DFT results

* amorphous In-Ga-Zn-O (In:Ga:Zn = 1:1:4), Zn atom (bonded to 5 O; 2.66 Å from the defect) at interstitial H (charge +1; as a hydroxyl; nearest metals Zn at 2.4 Å, Zn at 2.5 Å, Zn at 2.5 Å, Zn at 2.7 Å and In at 3.2 Å): DFT (r2SCAN) (remark: not checked against measurements; a learned potential made the glass; without the cell's charged background, about 0.2 eV higher per unit of positive charge; with the core hole its sign may differ) initial-state chemical shift of the Zn 1s binding energy from its mean in the defect-free film 0.39 eV, initial-state contribution to the Zn 1s binding energy shift, referenced to the same atom with no defect present 0.23 eV
* amorphous Ga-Zn oxide (Ga:Zn = 1:5), Zn atom (bonded to 4 O; 3.07 Å from the defect) at interstitial H (charge -1; as a hydroxyl; nearest metals Ga at 2.2 Å, Ga at 2.5 Å, Zn at 2.6 Å, Zn at 2.6 Å and Zn at 2.9 Å): DFT (r2SCAN) (remark: not checked against measurements; a learned potential made the glass; it may ionize in a larger cell; metals trap two of the electrons, and in HSE06 such forms are almost never as stable as charge +1; without the cell's charged background, about 0.2 eV higher per unit of positive charge; with the core hole its sign may differ) initial-state chemical shift of the Zn 1s binding energy from its mean in the defect-free film 0.35 eV, initial-state contribution to the Zn 1s binding energy shift, referenced to the same atom with no defect present 0.08 eV
* amorphous ternary oxide containing gallium and zinc in a mole ratio of 1 to 1, Zn atom (bonded to 4 O; 2.11 Å from the defect) at an O vacancy (charge +2; the missing O was bonded to 2 Ga and 1 Zn; nearest metals Ga at 2.0 Å, Ga at 2.1 Å, Zn at 2.1 Å, Ga at 2.2 Å and Ga at 3.2 Å): DFT (r2SCAN) (remark: not checked against measurements; a learned potential made the glass; includes a lasting rearrangement of the glass; without the cell's charged background, about 0.2 eV higher per unit of positive charge; with the core hole its sign may differ) initial-state chemical shift of the Zn 1s binding energy from its mean in the defect-free film -0.11 eV, initial-state contribution to the Zn 1s binding energy shift, referenced to the same atom with no defect present 0.08 eV
* amorphous In-Ga-Zn-O (In:Ga:Zn = 2:1:3), Zn atom (bonded to 4 O; 3.39 Å from the defect) at interstitial H (charge -1; as H on metal; nearest metals In at 1.8 Å, Zn at 2.4 Å, Zn at 2.5 Å, In at 2.8 Å and Zn at 3.0 Å): DFT (r2SCAN) (remark: not checked against measurements; a learned potential made the glass; usually not the lowest form at this charge; without the cell's charged background, about 0.2 eV higher per unit of positive charge; with the core hole its sign may differ) initial-state chemical shift of the Zn 1s binding energy from its mean in the defect-free film 0.03 eV, initial-state contribution to the Zn 1s binding energy shift, referenced to the same atom with no defect present 0.18 eV